- LaAg2Zn (R-3m), (11-20) surface, 4.6 Å film: rev-vdW-DF2 (remark: doubtful: it includes the strain energy of another functional's geometry) specific surface energy 0.96 J m-2
- α-GaBr2(001), d_slab = 15.0 Å: WC (remark: doubtful: it includes the strain energy of another functional's geometry) specific surface energy 0.07 J m-2
- ScAsS(100) (P4/nmm, #129), d_slab = 9.1 Å: SCAN+rVV10 (remark: doubtful: it includes the strain energy of another functional's geometry) specific surface energy 1.19 J m-2
- Ba2SbSnP(100) (P21/m, #11), d_slab = 14.7 Å: PET-OMAD-S (machine-learned potential) specific surface energy 0.24 J m-2
- Fr4OCl2 (I4/mmm), (100) surface, 14.5 Å film: r2SCAN+D4 specific surface energy 0.13 J m-2
- CaMnF6 (C2/m), (100) surface, 11.7 Å film: HSEsol (remark: doubtful: it includes the strain energy of another functional's geometry) specific surface energy 0.32 J m-2
- SnPb2MgSe4(010) (C2/m, #12), d_slab = 10.4 Å: GGA-PBEsol specific surface energy 0.49 J m-2
- Sr2TaO4 (I4/mmm), (100) surface, 8.0 Å film: r²SCAN specific surface energy 1.00 J m-2